Computed values

Crystal, Space group, Case, Theory, Remark, Result
one Ca atom on free-standing monolayer 1H-WS2 with two neighbouring S vacancies in the upper face, -, -, RPBE on r2SCAN+rVV10 geometries, the same calculation in r2SCAN+rVV10 missed its lab check, energy relative to the free atom (at the transition state for passing through) 4.61 eV; energy relative to an adatom on the pristine sheet (at the transition state for passing through) 4.86 eV
bare In0.5Ga0.5As(110), -, "recoil ejection of Ga from the surface, kick 25° from the outward normal at a random open azimuth to the Ga atom, which has 3 Ga-As bonds to the surface and lies 0.84 Å below the highest atom, 1.46 nm² cell at 0 K, one trajectory after a recoil of 7.027 eV", r2SCAN molecular dynamics, -, rise of the Ga (at 119.77 fs) 3.53 Å; rise of the Ga (at 145.83 fs) 4.05 Å; rise of the Ga (at 173.98 fs) 4.53 Å; rise of the Ga (at 207.86 fs) 5.06 Å
V_Ga near the interface of SiO2 with the (1-100) face of GaN, -, "6.3 Å into the GaN from interface 1, site bonded to 4 N", TASK, one site in one model; a broken-symmetry spin state; the same calculation in HSE06 missed its lab check, effective correlation energy U (charge 0) 0.86 eV
antipolar orthorhombic Pbca Hf0.5Zr0.5O2 with a cerium cation fraction of 12.5%, -, "+2% biaxial strain relative to the polar phase's (001) plane, lowest-energy orientation for this phase, one Hf14Zr14Ce4O64 SQS cell", HSE06 on r2SCAN+rVV10 geometries, not checked against measurements, highest filled level relative to the polar Pca21 film's (aligned at the anions) -0.10 eV; lowest empty level relative to the polar Pca21 film's (aligned at the anions) 0.03 eV
the gas-phase protolysis Ta(CH3)3Cl2 + CH3OH → Ta(CH3O)(CH3)3Cl + HCl, -, -, ωB97M-V//ωB97X-D3(BJ), this method missed its lab check on transition metals' reaction enthalpies, reaction enthalpy at 298 K -16.3 kJ/mol; Gibbs energy of reaction at 100 °C and 1 bar -12.1 kJ/mol; Gibbs energy of reaction at 200 °C and 1 bar -10.8 kJ/mol; Gibbs energy of reaction at 300 °C and 1 bar -9.6 kJ/mol; Gibbs energy of reaction at 400 °C and 1 bar -8.5 kJ/mol
"Al(CH3)2(ads) → Al(CH3)(ads) + CH3(ads) on RhAl(110) (Al/Rh termination, Al precoverage 9.9 nm⁻²)", -, in-plane cell area 1.01 nm², RPBE//rev-vdW-DF2, the saddle is mainly another motion than the bond's breaking, "activation barrier from the adsorbed reactant 0.02 eV; reverse activation barrier from the separately adsorbed products 1.22 eV; energy of the transition state less that on the clean surface, both relative to the gas 0.24 eV"
α-cristobalite SiO2(101) with 4.9 Q3 silanols per nm², -, "etch step (*O)2SiF2 + HF(g) + NH3(g) → (*O)SiF3 + *OH + NH3(g) (HF breaking the Si-O back bond, with NH3 as the proton's relay; once the site has reacted with 1 HF), surface area of 1.63 nm² per cell", r2SCAN+rVV10, -, zero-point correction to the activation barrier (from the adsorbed state) -0.09 eV; zero-point correction to the transition-state energy (relative to the separated reactants) 0.17 eV; zero-point correction to the reaction energy (from the separated reactants to the separated products) 0.10 eV
"H-adsorbed Ru(10-10) (θ = 17.4 H/nm², initially adsorbate-free surface)", -, "reaction H(g) → H(surface), surface area of 0.92 nm² per cell", RPBE//r2SCAN+rVV10, r2SCAN+rVV10 missed its lab check; r2SCAN+rVV10's magnetism here may be an artefact, mean reaction energy (from zero up to this coverage) -2.62 eV
"H_Ru in RuSi(110) (CsCl type, Ru/Si termination, depth 2.2 Å)", -, "H sitting off-center within the vacancy, E_f of the vacancy included", BEEF-vdW on rescaled rev-vdW-DF2 geometries, the same calculation in rev-vdW-DF2 missed its lab check on pure metals, "substitution energy (H taken from gaseous ½ H2, Ru returned to solid Ru) 2.84 eV; segregation energy (from the like site 4.2 Å deep, negative if this site is favored) -0.29 eV"
adsorbate-free hexagonal-phase La2O3(0001), -, "ordered monolayer of the amine C8H19N (R-NH2 → RNH2*, R = octyl), 2-molecule cell, 3.74 molecules/nm²", rev-vdW-DF2, this kind of calculation missed its lab check; such tilts were far too large, mean tilt of the tails from the surface normal 53 degrees
dissociation of adsorbed Ta(NH2)(HI)I4 to adsorbed Ta(NH2)I4 and HI on N-terminated ε-TaN(10-11), -, -, harmonic transition-state theory on RPBE//rev-vdW-DF2, further bonds break past the saddle, "log10 of the forward rate constant in s⁻¹ (200 °C) 10.4; log10 of the forward rate constant in s⁻¹ (300 °C) 10.8; log10 of the forward rate constant in s⁻¹ (400 °C) 11.1; log10 of the backward rate constant in s⁻¹ (300 °C, per site at unit coverages) -13.3"
Si2W, -, "ledge along [1-11] on the (110)-oriented surface, C11b, (1×1), step height one layer", r2SCAN+rVV10 on rescaled PBEsol geometries, this method missed its lab check, step formation energy per length (extrapolated to an isolated step from terraces 5.9 to 13.7 Å wide) 88.0 meV/Å
(0001) face of beta-Si3N4 carrying 6.0 NH2 sites and 6.0 NH sites per nm², -, "band of the symmetric N-H stretch of weakly hydrogen-bonded NH2 bonded to Hf and Si (one mode per cell) at the reacting site after the step N-H* + HfBr4 → N-HfBr3* + HBr, in-plane cell area of 1.5 nm²", r2SCAN+rVV10, the product may have lower forms, mean length of the stretching bonds 1.016 Å; Cartesian force constant between the bond's two atoms (along the bond) 39.8 eV/Å²; hydrogen-bond length from H to Br or N 2.33 Å
added tungsten atom in amorphous SiOₓ at x = 1.5, -, "charge state q = 0, arithmetic mean over cells", HSE06 on r2SCAN geometries, not checked against measurements; the glass is a bond-switching model; an electronic state is unsure, barrier to migrate 10 Å from its lowest site 3.68 eV
β-CSi, -, "B substituting for C paired with B substituting for C, 3C polytype, charge -1, spin 1/2, about C2v symmetry, nucleus: Si with 3 C at 1.89 to 1.91 Å and 1 B at 1.96 Å, 1.96 Å from the atom with the most spin, mean of 2 alike", hybrid DFT (HSE06), the isotropic part lacks core polarization, principal ²⁹Si hyperfine value (smallest in size) -45.3 MHz; principal ²⁹Si hyperfine value (middle in size) -47.4 MHz; principal ²⁹Si hyperfine value (largest in size) -83.0 MHz
a free-standing (010) film of 6 cation layers cut from polar orthorhombic (Pca21) HfO2, -, "polar axis c, 2×1 cell, bare, doped with 2 Al for Hf and 1 O vacancy per 53 Å² cell, dopants in the second cation layer at the face with the higher vacuum level before doping", r2SCAN+rVV10, not checked against measurements, mean effective coordination number of Al 4.5; mean bond length of Al 1.833 Å; mean Bader charge of Al 2.49 e; shortest distance from Al to Al 3.22 Å; shortest distance from Al to O vacancy 2.14 Å; mean change in the bond vectors far from the dopants 0.02 Å
reaction Ru(tmm)* → Ru(CH2C(CH)CH2)* + H* on Al/Ru-terminated RuAl(110), -, tmm: trimethylenemethane, RPBE//rev-vdW-DF2, -, activation barrier from the adsorbed reactant 0.32 eV
C, #227, "tellurium replacing carbon at the intrinsic stacking fault on the (111) plane, defect charge of 0", r2SCAN (VASP), not checked against measurements; a lower structure may be missing, "segregation energy (on the site nearest the fault plane, negative if bound) -1.119 eV; change in the fault energy per 1% of sites (estimated for a dilute random solution) -49.2 mJ/m²"
Al2O3 on As-terminated In0.5Ga0.5As(001), -, "As atom (bonded to 1 H at 1.50 Å, 1 Al at 2.45 Å, 1 Ga at 2.52 Å and 1 In at 2.65 Å; bonded to the added H; 1.4 Å into the In0.5Ga0.5As from the interface) at a regular As-As bond with added 2 H (charge 0; 1.2 Å into the In0.5Ga0.5As from the interface) in a stack", HSE06 ΔSCF, atoms' shifts narrowly missed their lab check; one small model of the interface; the alloy is an ordered stand-in; atoms move off their sites, core-level As 3d binding-energy shift (relative to the same atom without the defect) 0.29 eV
MoSi2, I4/mmm, "free-standing 1.19 nm thick (101) film, 12 atomic layers, both faces Si-terminated and cut 0.99 Å above the next Mo layer, with 7.4 H atoms/nm² adsorbed in an ordered layer on the top face", DFT (r2SCAN), this method missed its lab check on elements' work functions, work function (mean of the top and bottom faces) 4.72 eV
bare bixbyite Y2O3(111), -, "surface Y atom (bonded to 5 O, and to Br of the adsorbate; 0.9 Å below the adsorbate-free surface's top heavy atom; one of 3 alike) beside reacted HBr (split into Br (on Y) and H (on O)), coverage 0.52 per nm²", PBEsol ΔSCF on r2SCAN+rVV10 geometries, "its lab check passed, but had no case like this; its calibration, in a metal, may not carry over; other products may be lower; less sure for a transition metal in a compound", "core-level Y 3d5/2 binding energy (from the vacuum level of the adsorbate-free surface, calibrated to one measured line) 160.93 eV"
a regular Hf-O bond near the interface of orthorhombic Hf0.5Zr0.5O2(100) on amorphous Al2O3, -, "0.0 Å into the amorphous Al2O3 from interface 1, total charge 0, reaction: among the atoms of Hf-O + H2, a step that breaks Hf-O and H-H and forms Zr-H, Al-H and O-H", RPBE, "one path at one site in one model; a more direct path may be much lower; more than one step, with one saddle converged; not checked against measurements", energy of the transition state relative to the neutral site alone and H2 in the gas 2.69 eV
bromellite (BeO), -, "C substituting for Be, 1E20 defects/cm3 of charge -2, C shifted off its lattice site (interstitial-like, adjacent vacancy), no phonon scattering by carriers, direction-averaged", r2SCAN + T-matrix and Boltzmann transport, this method missed its lab check on dopants that give free carriers; the defect's scattering is probably a little low, lattice thermal conductivity at 200 K 166 W/(m K); lattice thermal conductivity at 400 K 102 W/(m K); lattice thermal conductivity at 600 K 77.3 W/(m K)
amorphous oxide of In and Zn in the atomic ratio 2:1, -, "O atom (bonded to 2 In and 2 Zn; 3.59 Å from the defect) at interstitial H (charge +1; as a hydroxyl; nearest metals Zn at 2.4 Å, In at 2.6 Å, In at 2.8 Å, In at 2.8 Å and In at 3.4 Å)", DFT (r2SCAN), "not checked against measurements; a learned potential made the glass; includes a lasting rearrangement of the glass; without the cell's charged background, about 0.2 eV higher per unit of positive charge; with the core hole its sign may differ", initial-state O 1s binding-energy shift (relative to its element's mean in the defect-free film) -0.43 eV; initial-state O 1s binding-energy shift (relative to the same atom without the defect) -0.34 eV
Ge4S3Se, #2, "Li interstitial, chemically ordered alloy", r2SCAN+rVV10, -, "distance from the Li atom to its nearest neighbour, S (charge +1) 2.32 Å"
CF3CCHC(CF3)O adsorbed on Al/Cu-terminated θ-CuAl2(101), -, -, r2SCAN+rVV10//rev-vdW-DF2, the same calculation in rev-vdW-DF2 missed its lab check, "formation energy (against H2O(g), CH4(g), HF(g) and H2(g)) 8.46 eV"
TaAl3, I4/mmm, "D022 structure, in uniaxial strain normal to (001), lateral lattice held", DFT (r2SCAN), -, distance between the Ta-Al neighbours that the load stretches most (at 15% tensile strain) 3.105 Å
amorphous indium gallium zinc oxide with an atomic ratio of In:Ga:Zn = 4:1:1, -, "Zn atom (neighbours O at 1.93, 1.98, 2.00 and 2.40 Å; H at 1.69 Å; nearest metal Ga at 2.92 Å; 1.69 Å from the defect) at interstitial H (charge -1; as H on metal; nearest metals Zn at 1.7 Å, In at 1.8 Å, Ga at 2.8 Å, In at 3.3 Å and In at 3.4 Å)", HSE06 on r2SCAN geometries, such values missed their lab check; a learned potential made the glass; usually not the lowest form at this charge, quadrupole coupling C_Q of ⁶⁷Zn -22.1 MHz; field-gradient asymmetry η 0.44
bare (0001)-oriented titanium surface, -, "ordered monolayer of the carboxylic acid C13H26O2 (R-COOH → RCOO* + ½ H2, R = dodecyl), 1-molecule cell, 4.49 molecules/nm²", r2SCAN+rVV10 on rev-vdW-DF2 geometries, "this kind of calculation missed its lab check; r2SCAN+rVV10's magnetism here may be an artefact; such changes were mostly too negative; a carboxylate has bent over, and binds through its carbon too; without spin, though the layer may be magnetic", change in work function on coating -1.70 eV
t-phase HfO2 (space group P42/nmc) with 6.25 cation% Si and 6.25 cation% Sn, -, "σ = 0, single SQS configuration, Hf28Si2Sn2O64", r2SCAN+rVV10, "not checked against measurements; the tetragonal cell is distorted, and is tetragonal only on average", computed band gap (counting any defect levels) 4.26 eV
bixbyite In2O3, #206, "N substituting for O paired with Zn substituting for In, charge +2, spin 1, on the In site with 6 O at a mean 2.19 Å, about C1 symmetry, nucleus: O with 4 In at 2.15 to 2.24 Å, 2.98 Å from the atom with the most spin", r2SCAN on HSE06 geometries, -, quadrupole coupling eQVzz/h of ¹⁷O -1.20 MHz; net spin on the atom (in its Voronoi cell) 0.027 electrons
amorphous Ga-Zn oxide (Ga:Zn = 5:1), -, "Ga atom (bonded to 4 O; 3.59 Å from the defect) at interstitial H (charge -1; as H on metal; nearest metals Ga at 1.6 Å, Ga at 2.3 Å, Ga at 2.6 Å, Ga at 3.0 Å and Ga at 3.2 Å)", DFT (r2SCAN), "not checked against measurements; a learned potential made the glass; usually not the lowest form at this charge; without the cell's charged background, about 0.2 eV higher per unit of positive charge; with the core hole its sign may differ", initial-state Ga 1s binding-energy shift (relative to its element's mean in the defect-free film) 0.13 eV; initial-state Ga 1s binding-energy shift (relative to the same atom without the defect) -0.22 eV